{"compound": "amorphous InGaZnO4 of low density (4.75 g/cm³)", "system": "Zn atom (bonded to 4 O at 1.93 to 2.00 Å), defect-free, quenched sample 1", "method": "LAK on r2SCAN geometries", "remark": "such values missed their lab check; a learned potential made the glass", "⁶⁷Zn quadrupolar coupling constant C_Q [MHz]": 35.5}